| crystal | space group | case | functional | remark | result |
|---|---|---|---|---|---|
| AlSiO3 | - | (10-10) film, about 8 Å thick (on the ordered crystal's own axes), with S for the outermost O | mBEEF | - | ionization potential 6.18 eV |
| monoclinic Na2Cu2CrTe4 | C2/m | (010) surface plane, 5.9 Å thick film | HSE06 | - | max. atomic spin moment ms 3.729 μ_B |
| monoclinic MgCdHg4S6 | Cm | - | PBEsol | - | electron effective mass 0.05 m_e |
| hexagonal Mg2Ni3As | P63/mmc | - | PET-OMat-S (machine-learned potential) | without LO-TO splitting | highest-frequency Γ mode without LO–TO splitting 321 1/cm |
| A15 Mo3Sn | Pm-3n | Ta dopant on a Mo site (TaMo), 1 in every 24 substituted | optB86b-vdW | - | electronic DOS in a window of about ±0.4 eV centered on the Fermi energy 0.582 states/eV per atom |
| tetragonal ZnAl3 | P4/mmm | (110) surface plane, 10.0 Å thick film | PBEsol | - | surface energy 1.02 J/m2 |
| triclinic CuWO4 | - | Rh dopant on a Cu site (RhCu), 1 in every 4 substituted | PBEsol | not the ground state | substitution energy -0.37 eV |
| LaYCo2 | Amm2 | - | PBEsol+SOC | - | electronic DOS in a window of about ±0.2 eV centered on the Fermi energy 1.038 states/eV per atom |
| Pd4In3Al | P4/mmm | - | MS-B86bl | doubtful | electronic DOS in a window of about ±0.4 eV centered on the Fermi energy 0.308 states/eV per atom |
| NbSn2S6 | C2/m | - | r2SCAN+D3(BJ) | - | unit cell dimension a 13.28 angstrom; cell parameter along the b axis 3.554 angstrom; cell length c 8.718 angstrom; crystallographic density Dx 4.335 g/cm³; average nearest-neighbor distance 2.507 angstrom; cell angle beta (conventional cell) 103.3 deg |
| tetragonal Zr2RhNiCu2In2 | P-4m2 | - | HSE06 | - | electronic DOS in a window of about ±0.4 eV centered on the Fermi energy 0.449 states/eV per atom |
| tetragonal Pb4CdS5 | I4 | - | HSE06 | - | unit cell dimension a 9.263 angstrom; cell length c 5.960 angstrom; crystallographic density Dx 7.153 g/cm³; average nearest-neighbor distance 2.768 angstrom; shortest interatomic distance 2.687 angstrom |